Formula & Space group & System & Method & Remark & Result \\
\hline
cubic RuRhAlSi & F-43m & (110) facet, film thickness 10.4 Å & PET-MAD-S 1.6 (machine-learned potential) & - & surface formation energy 1.93 J/m^2 \\
monoclinic SnGeSe₃ & P2₁/c & two-dimensional (2D) nanosheet, number of layers: 1 & HSE06 hybrid DFT & - & theoretical smallest valence-to-conduction band gap at the same k-point 2.254 eV \\
tetragonal CaZr₄Zn₅ & P4/mmm & (101) facet, film thickness 9.9 Å & GAM & - & theoretical electronic band gap 0.00 eV \\
monoclinic IrAu₂Zn₅ & C2/m & neutral Au vacancy, calculated in a cell of 32 atoms & r2SCAN+rVV10 & - & density of states within about 0.4 eV of the Fermi energy 0.276 states/eV per atom \\
monoclinic K₂TiBr₄I₂ & C2/m & (001) facet, film thickness 18.7 Å & HSE06 hybrid DFT & - & EA 4.26 eV \\
trigonal NaLi₂LaP₂ & P-3m1 & (11-20) facet, film thickness 10.7 Å & optB88-vdW & doubtful: it includes the strain energy of another functional's geometry & surface formation energy 1.07 J/m^2 \\
tetragonal PdNiAu₆ & I4/mmm & (100) facet, film thickness 8.1 Å & HISS & doubtful: it includes the strain energy of another functional's geometry & surface formation energy 1.17 J/m^2 \\
tetragonal HfNb₅Mn₄Ru₂ & I4mm & two solute atoms near each other & HSEsol & doubtful: it includes the strain energy of another functional's geometry & E_int of the pair (< 0 for attraction) -0.238 eV \\
monoclinic HgZn₃SSe₃ & Cm & - & PET-MAD-S 1.6 (machine-learned potential) & - & isotropic shear modulus μ (Hill approximation) 25.02 GPa; Young's modulus (Voigt–Reuss–Hill average) 65.85 GPa; VRH Poisson's ratio 0.316; aggregate compressional wave velocity VP 3.974 km s⁻¹; S-wave velocity of the polycrystalline material 2.060 km s⁻¹; elastic Debye temperature θD 239.9 K \\
orthorhombic lead cyanamide (PbCN₂) & Pnma & two-dimensional (2D) nanosheet, 2 layers thick & HSE12s & - & theoretical smallest valence-to-conduction band gap at the same k-point 2.965 eV \\
trigonal BaOsCoO₆ & P312 & - & HSE06 hybrid DFT & - & formation energy from the elements -1.51 eV/atom \\
tetragonal Ti₃VFe₄ & P4/mmm & - & GGA-PBEsol & - & formation energy from the elements -0.39 eV/atom \\
Na2ThF6 & P-31m & (11-20) surface, 8.4 Å film & r2SCAN meta-GGA & - & surface formation energy 0.53 J/m^2 \\
rhombohedral AgCu₂Sn₄ & R-3m & (10-11) facet, film thickness 11.2 Å & r2SCAN meta-GGA & - & surface formation energy 0.62 J/m^2 \\
monoclinic strontium pyrophosphate (Sr₂P₂O₇) & C2/m & P-site Sn, Sn doping level: 16.7% & GGA-PBEsol & - & total spin magnetic moment of the cell 1 μ_B; highest spin moment of any atom 0.294 μ_B \\
rocksalt cadmium oxide & - & Cd-site Na, Na doping level: 3.7% & HSE06 hybrid DFT & - & density of states within about 0.4 eV of the Fermi energy 0.374 states/eV per atom \\
TiTa2Mo & Immm & (010) surface, 4.6 Å film & HISS+SOC & - & density of states within about 0.2 eV of the Fermi energy 0.947 states/eV per atom \\
trigonal SrPt₂B & P3₂12 & B-site Cl, site fraction 1/9 & r2SCAN+SOC & - & density of states within about 0.4 eV of the Fermi energy 0.311 states/eV per atom \\
monoclinic Sc₂CuGe₂ & C2/m & - & rev-vdW-DF2 & - & density of states within about 0.2 eV of the Fermi energy 0.619 states/eV per atom \\
rhombohedral HfZrCu₆ & R-3 & - & r2SCAN+D3(BJ)-ATM & doubtful: it includes the strain energy of another functional's geometry & formation energy from the elements -0.10 eV/atom \\
hexagonal Sc₁₀In₃Sb₃ & P-62m & neutral Sb vacancy, 32 atoms per supercell, pure elements as reference & r2SCAN meta-GGA & - & formation energy 4.13 eV \\
monoclinic silicon diselenide (SiSe₂) & P2₁/c & Si-site Pd (site 2 of 2), site fraction 1/8 & DFT-LDA & doubtful: it includes the strain energy of another functional's geometry & ΔE_sub 1.96 eV \\
orthorhombic plutonium diantimonide (PuSb₂) & Cmce & - & PBEsol+SOC & - & total magnetic moment per atom 1.52 μB per atom \\
tetragonal Li₂TaNbO₆ & P4mm & - & HSE06 hybrid DFT & - & theoretical largest Eg near the Fermi energy 3.600 eV; theoretical gap between the highest occupied and lowest unoccupied levels 3.600 eV \\